Computed values

r²SCAN shifted to the HSE06 gap + SOC run on K₅I₄Cl (Immm) finished: refractive index n along [100] at λ = 589 nm = 1.73, real part of the refractive index for E ∥ b at 589 nm = 1.73, refractive index along the c axis at 589 nm = 1.74
r²SCAN+rVV10 run on cubic elpasolite Cs₂KInCl₆ finished: minimum indium–chlorine bond distance d_min = 2.51 angstrom, minimum potassium–chlorine bond distance d_min = 2.92 angstrom, minimum cesium–chlorine bond distance d_min = 3.84 angstrom
DFT-r2SCAN run on Na₂LiAlP₂ (Cmce) finished: average QTAIM atomic volume of Na = 10.0 Å^3, average QTAIM atomic volume of Li = 3.4 Å^3, average QTAIM atomic volume of Al = 6.5 Å^3, average QTAIM atomic volume of P = 41.5 Å^3
DFT-r2SCAN run on EuOsRhSi2 (I-4m2) finished: volume per atom = 17.3 Å^3/atom
DFT-r2SCAN run on HfTa₂Si₂ (P4/mbm) finished: formation energy = -0.70 eV per atom
r²SCAN+rVV10 run on RbTbCdTe₃ (Cmcm) finished: electron density-of-states effective mass = 0.78 m0, effective density of states at the conduction band edge at 300 K = 1.7e+19 cm^-3, ΔE to next CB = 0.15 eV, hole effective mass mp* = 0.48 m0, valence-band density-of-states effective mass = 0.71 m0, valence-band effective DOS at 300 K = 1.5e+19 cm^-3
r²SCAN+U shifted to the HSE06 gap run on Co(SO₄)₂ (P1) finished: calculated excess of the optical onset over the energy gap = 0.00 eV, photon energy at which the direct absorption coefficient reaches 10 μm⁻¹ = 1.15 eV, direct absorption coefficient at 589 nm = 18 per μm, maximum theoretical PV efficiency for a 0.5-micrometer-thick absorber (direct absorption only) = 33.3 %
DFT-r2SCAN run on Pt₂B (P2₁/c) finished: stiffness matrix element C11 = 445 GPa, stiffness matrix element C12 = 148 GPa, stiffness matrix element C13 = 141 GPa, stiffness matrix element C22 = 390 GPa, stiffness matrix element C23 = 155 GPa, stiffness matrix element C33 = 489 GPa